First-principles data

- chalcopyrite zinc silicon nitride: TASK electron effective mass m* 0.36 m_0
- BeZn₂S₃ (beryllium zinc sulfide) in Imm2: AM05 electron effective mass m* 0.23 m_0
- SnSi7Ge2 in Cm: HSE06 (remark: doubtful) electron effective mass m* 0.26 m_0
- Mg₃HfZr₂N₆ (magnesium hafnium zirconium nitride) in C2/m: PBEsol (remark: doubtful) electron effective mass m* 0.34 m_0
- zinc metasilicate in C2/m: r2SCAN electron effective mass m* 0.35 m_0
- TiAs₂O₆F₂ in P3̄m1: GAM (remark: doubtful) electron effective mass m* 1.05 m_0
- Li₂ZnSnSeTe₃ in Cm: HISS electron effective mass m* 0.25 m_0
- TlSeO₃F in P2₁/m: r2SCAN+D3(BJ)-ATM electron effective mass m* 0.60 m_0
- Mg₂Al₂O₅ (magnesium aluminum oxide) in Ima2: PBEsol electron effective mass m* 0.36 m_0
- Pb₃Sn₂S₄Se in R3m: LAK (remark: doubtful) electron effective mass m* 0.17 m_0
- Be₂Cd₂STe₃ in Pmm2: r2SCAN electron effective mass m* 0.20 m_0
- MgAlGaSnAs₄ in I4̄: TM electron effective mass m* 0.09 m_0
- Sr₂As₂O₂Te₂Se in C2/m: r2SCAN+D3(BJ) (remark: doubtful) electron effective mass m* 0.35 m_0
- HfSn₄S₃Se₇ in P3m1: TASK electron effective mass m* 0.64 m_0
- InGaBr₆ (indium gallium bromide) in C2: mTASK electron effective mass m* 1.56 m_0
- HfTi₃Ru₂Pt₂Sb₄ in C2: PBEsol (remark: doubtful) electron effective mass m* 0.69 m_0
- Ag₂AlBSe₄ in I4̄: HSE06 electron effective mass m* 0.16 m_0
- Pb4CdTe5 in I4/mmm: r2SCAN electron effective mass m* 0.17 m_0
- Y₂ScIn₃Se₆ (yttrium scandium indium selenide) in C2/m: LDA (remark: doubtful) electron effective mass m* 0.77 m_0
- Mg₂Cd₂ZnSe₅ (magnesium cadmium zinc selenide) in Imm2: vdW-DF3-opt2 electron effective mass m* 0.12 m_0
- CsRbS in F-43m: MS1 electron effective mass m* 0.38 m_0
- Ba₂MgO₃ (barium magnesium oxide) in Immm: WC electron effective mass m* 0.49 m_0
- SrAlGaSe₄ (strontium aluminum gallium selenide) in Ama2: MS2 electron effective mass m* 0.45 m_0
- calcium pyrovanadate in C2/m: PBEsol (remark: doubtful) electron effective mass m* 1.93 m_0